Simulation summary

We ran HSEsol on the Np-Ga compound NpGa$_3$ (space group P4/mmm) (uniaxial [110] strain of +2.25%, laterally clamped) (remark: not the ground state) and found that its net spin moment is 0.00 μB/atom.